First-principles data

HSE06-D3(BJ)//r²SCAN+rVV10 predicts that the reaction AlCl2* + F* + SiCl4(g) → AlCl3* + SiFCl3(g) at the added Al atom (originally bonded to 5 F) on (01$\bar{1}$2) face of α-AlF$_{3}$ after addition of one AlF$_{3}$ formula unit (simulation cell with a 1.92 nm² cross-section parallel to the surface) (remark: not checked against measurements; a state may be metastable) has a ligand-uptake reaction energy of -0.07 eV.
ωB97M-V//r²SCAN+rVV10 predicts that the reaction Hf(hfac)3* + F* + Hhfac(g) → Hf(hfac)4* + HF(g) at a top Hf atom (originally bonded to 5 F and 1 O) on amorphous HfO2 with 6.7 F per nm² (1.19 nm² cell) (remark: not checked against measurements; a state may be metastable; crowded by its periodic images; one patch of a glass that a learned potential made; the surface is metastable, as it has a lower form) has a ligand-uptake reaction energy of 1.01 eV.
RPBE//r²SCAN+rVV10 gives the reaction Ga* + F* + Sn(acac)2(g) → Ga(acac)* + SnF(acac)(g) at a top Ga atom (originally bonded to 3 F and 2 O) on surface-fluorinated β-Ga$_{2}$O$_{3}$(010), 11.6 F nm⁻² (simulation cell with a 1.37 nm² cross-section parallel to the surface) (remark: not checked against measurements; the surface is metastable, as it has a lower form) a ligand-uptake reaction energy of -0.67 eV.
RPBE//r²SCAN+rVV10 gives the reaction Zn* + F* + SiBr4(g) → ZnBr* + SiFBr3(g) at a top Zn atom (originally bonded to 4 F and 1 O) on fluorinated wz-ZnO(10$\bar{1}$0), 11.9 F nm⁻² (simulation cell with a 1.34 nm² cross-section parallel to the surface) (remark: not checked against measurements; the surface is metastable, as it has a lower form) a ligand-uptake reaction energy of -0.95 eV.
HSE06-D3(BJ)//r²SCAN+rVV10 gives the reaction ScBr2* + F* + SiBr4(g) → ScBr3* + SiFBr3(g) at a top Sc atom (originally bonded to 5 F) on ScF$_{3}$(100) at its fivefold site (simulation cell with a 1.62 nm² cross-section parallel to the surface) (remark: not checked against measurements; a state may be metastable) a ligand-uptake reaction energy of 0.17 eV.
ωB97M-V//r²SCAN+rVV10 gives the reaction In* + F* + HI(g) → InI* + HF(g) at a top In atom (originally bonded to 3 O and 3 F) on bixbyite-structure In$_{2}$O$_{3}$(111) fluorinated to 3.4 F per nm² (simulation cell with a 1.78 nm² cross-section parallel to the surface) (remark: not checked against measurements) a ligand-uptake reaction energy of -0.66 eV.
rev-vdW-DF2//r²SCAN+rVV10 predicts that the reaction Al(hfac)* + Hhfac(g) → Al(hfac)2* + H* (on O) at a top Al atom (originally bonded to 3 O) on clean α-Al$_{2}$O$_{3}$(0001) surface (simulation cell with a 1.37 nm² cross-section parallel to the surface) (remark: not checked against measurements; crowded by its periodic images) has a ligand-uptake reaction energy of -2.34 eV.
r²SCAN+rVV10 predicts that the reaction Zr(HCOO)* + F* + HCOOH(g) → Zr(HCOO)2* + HF(g) at a top Zr atom (originally bonded to already come out onto the surface, 6.4 Å from its site, and has 6 F) on fluorinated monoclinic ZrO2(-111), with 18.0 F per nm² (in a rebuilt form of the surface, 1.33 nm² cell) (remark: not checked against measurements; includes a rearrangement of the surface; the surface has many rebuilt forms, and lower ones may exist; the surface is metastable, as it has a lower form) has a ligand-uptake reaction energy of -0.36 eV.
ωB97M-V//r²SCAN+rVV10 predicts that the reaction La* + F* + Hacac(g) → La(acac)* + HF(g) at a top La atom (originally bonded to 9 F) on LaF3(0001) (1.33 nm² cell) (remark: not checked against measurements) has a ligand-uptake reaction energy of -0.13 eV.
RPBE//r²SCAN+rVV10 gives the reaction Mo* + HCOOH(g) → Mo(HCOO)* + 0.5 H2(g) at the added Mo atom (originally bonded to 4 Mo) on adatom-bearing Mo(110) (simulation cell with a 1.75 nm² cross-section parallel to the surface) (remark: not checked against measurements) a ligand-uptake reaction energy of -1.23 eV.
ωB97M-V//r²SCAN+rVV10 predicts that the reaction Al(CH3)* + F* + CH4(g) → Al(CH3)2* + HF(g) at a top Al atom (originally bonded to 4 F and 2 O) on AlOF in the amorphous phase (on a reconstructed surface, cell area 1.39 nm²) (remark: not checked against measurements; a state may be metastable; one site of one small amorphous model) has a ligand-uptake reaction energy of 2.92 eV.
HSE06-D3(BJ)//r²SCAN+rVV10 predicts that the reaction Zn* + Cl* + HCOOH(g) → Zn(HCOO)* + HCl(g) at a top Zn atom (originally bonded to 4 Cl) on δ-ZnCl2(100) (1.82 nm² cell) (remark: not checked against measurements) has a ligand-uptake reaction energy of 0.27 eV.